We ran r²SCAN+U on PdCuSrF6 (space group C2, monoclinic) and found that its formation energy from the elements is -2.47 eV per atom.
When CuIr6Ti5 (space group Immm, orthorhombic) is calculated with r2SCAN meta-GGA, the formation energy from the elements is -0.84 eV per atom.